Calculated properties

Co6Al5Si (Cmmm)
functional: r2SCAN
rms vibrational amplitude of Co in the a direction at 298 K: 0.059 Å
rms displacement u_rms of Co along [010] at T = 298 K: 0.059 Å
u_rms,∥c(Co, 298 K): 0.057 Å
rms vibrational amplitude of Al in the a direction at 298 K: 0.062 Å
rms displacement u_rms of Al along [010] at T = 298 K: 0.062 Å
u_rms,∥c(Al, 298 K): 0.060 Å

SrCaLaSbO6 (Pc)
functional: r2SCAN
calculated energy gap: 4.66 eV

hexagonal CaAl2O4
functional: r2SCAN
Ca RMS displacement per axis at 298 K: 0.096 Å
Al RMS displacement per axis at 298 K: 0.074 Å
O RMS displacement per axis at 298 K: 0.097 Å

CsSbClF3 (I-42m), mobile electrons
functional: HSE06 with spin–orbit coupling
maximum power factor divided by relaxation time at 300 K: 13 ×10¹⁰ W/(m K² s)
maximum power factor divided by relaxation time at 600 K: 22 ×10¹⁰ W/(m K² s)
maximum power factor divided by relaxation time at 900 K: 29 ×10¹⁰ W/(m K² s)

rock-salt SnTe (Fm-3m), electrons
functional: HSE06 with spin–orbit coupling
maximum power factor divided by relaxation time at 300 K: 35 ×10¹⁰ W/(m K² s)
maximum power factor divided by relaxation time at 600 K: 140 ×10¹⁰ W/(m K² s)
maximum power factor divided by relaxation time at 900 K: 280 ×10¹⁰ W/(m K² s)

β-Ag2Te (P21/c)
functional: r2SCAN
vibrational Helmholtz free energy at 50 K: 13 meV per atom
vibrational Helmholtz free energy at 100 K: 3 meV per atom
vibrational Helmholtz free energy at 200 K: -33 meV per atom
vibrational Helmholtz free energy at 298 K: -80 meV per atom
vibrational Helmholtz free energy at 600 K: -270 meV per atom
vibrational Helmholtz free energy at 1000 K: -583 meV per atom

Bi2MgPdO6 (P21/c), at 600 K
functional: r2SCAN
median mean free path of heat carriers: 18 nm
median group velocity of heat-carrying phonons: 2.3 km/s
median relaxation time of heat-carrying phonons: 6.9 ps

MgZnSi2P4 (I-4), at 600 K
functional: r2SCAN
lattice thermal conductivity: 8.8 W/m·K
lattice thermal conductivity without isotope scattering: 8.9 W/m·K
κ_L at 100 nm grain size: 4.3 W/m·K
lattice thermal diffusivity α_L: 4.4 mm²/s
heat capacity at constant volume (C_v): 1.98 MJ/(m³ K)
anharmonic phonon line width in % of frequency (heat-capacity-weighted average): 1.6

arsenopyrite-type FeAsSe, at 300 K
functional: r2SCAN
lattice thermal conductivity along the a axis within a single 100 nm grain: 14 W/m·K
intragrain lattice thermal conductivity along b for a grain size of 100 nm: 14 W/m·K
κ_L along c in a single 100 nm grain: 14 W/m·K

PtSe4 (P21/c)
functional: HSE06 with spin–orbit coupling
intrinsic thermopower along the most conductive direction at 300 K: -9 μV/K
intrinsic thermopower along the most conductive direction at 600 K: -13 μV/K
intrinsic thermopower along the most conductive direction at 900 K: -8 μV/K
intrinsic S at T = 300 K along the principal axis with the second-largest σ: 1 μV/K
intrinsic S at T = 600 K along the principal axis with the second-largest σ: 6 μV/K
intrinsic S at T = 900 K along the principal axis with the second-largest σ: 22 μV/K

Ag3SnCl8 (C222)
functional: r²SCAN+rVV10
⟨ω_ph⟩: 143 cm-1
Debye characteristic temperature from the first moment of the phonon spectrum: 275 K
largest phonon band gap: 19 cm-1
E_ZPE: 26.6 meV per atom
heat capacity per unit mass at constant volume and 298 K: 0.392 J/g·K

Mg3N2 (R-3c)
functional: r2SCAN
Mg RMS displacement per axis at 0 K: 0.050 Å
N RMS displacement per axis at 0 K: 0.054 Å